DFT results

Within PBEsol+DMFT, Al₂Cr₃ZrC₂ [#156] is found to have a maximum long-time d-shell magnetic moment in the paramagnetic phase of 0.538 μB, a max. d-shell μ_inst of 1.993 μB and a quasiparticle mass enhancement factor m*/mb of 1.395.
Within PBEsol+DMFT, AlW₂Nb [#123] (P4/mmm-type order, 67% pairs of dissimilar atoms) is found to have a maximum long-time d-shell magnetic moment in the paramagnetic phase of 0.000 μB, a max. d-shell μ_inst of 1.665 μB and a quasiparticle mass enhancement factor m*/mb of 1.010.
Within PBEsol+DMFT, NbTa₃ [#63] (+3.38% shear, axes [001] and [100]) is found to have a maximum long-time d-shell magnetic moment in the paramagnetic phase of 0.128 μB, a max. d-shell μ_inst of 1.732 μB and a quasiparticle mass enhancement factor m*/mb of 1.028.
Within PBEsol+DMFT, AlCd₃Ni₄ [#139] (constrained to the Pd₄Cd₃Al lattice) is found to have a maximum long-time d-shell magnetic moment in the paramagnetic phase of 0.108 μB, a max. d-shell μ_inst of 0.949 μB and a quasiparticle mass enhancement factor m*/mb of 1.562.
TaMnIrNi [Pmmm] was studied in PBEsol+DMFT, where its maximum long-time d-shell magnetic moment in the paramagnetic phase equals 1.690 μB, its max. d-shell μ_inst equals 2.492 μB and its quasiparticle mass enhancement factor m*/mb equals 3.153.
NbBaP₂ [#166] was studied in PBEsol+DMFT, where its maximum long-time d-shell magnetic moment in the paramagnetic phase equals 0.234 μB, its max. d-shell μ_inst equals 1.728 μB and its quasiparticle mass enhancement factor m*/mb equals 1.140.
Within PBEsol+DMFT, L12 Fe₃Ge is found to have a maximum long-time d-shell magnetic moment in the paramagnetic phase of 1.518 μB, a max. d-shell μ_inst of 2.182 μB and a quasiparticle mass enhancement factor m*/mb of 3.960.
TcCsF₆ [#166] was studied in PBEsol+DMFT, where its maximum long-time d-shell magnetic moment in the paramagnetic phase equals 1.814 μB and its max. d-shell μ_inst equals 2.158 μB.
Ti₆NO [#148] was studied in PBEsol+DMFT, where its maximum long-time d-shell magnetic moment in the paramagnetic phase equals 0.127 μB, its max. d-shell μ_inst equals 1.615 μB and its quasiparticle mass enhancement factor m*/mb equals 1.229.
IrCo₃Ti₄P₄ [#215] was studied in PBEsol+DMFT, where its maximum long-time d-shell magnetic moment in the paramagnetic phase equals 0.000 μB and its max. d-shell μ_inst equals 1.571 μB.
Within PBEsol+DMFT, NbCo3 [I4/mmm] (at 3 GPa) is found to have a maximum long-time d-shell magnetic moment in the paramagnetic phase of 0.416 μB, a max. d-shell μ_inst of 1.726 μB and a quasiparticle mass enhancement factor m*/mb of 1.632.
L12 FePt3 [Pm-3m] (-1.6% biaxial strain in the (001) plane) was studied in PBEsol+DMFT (remark: not the ground state), where its maximum long-time d-shell magnetic moment in the paramagnetic phase equals 2.832 μB and its max. d-shell μ_inst equals 2.986 μB.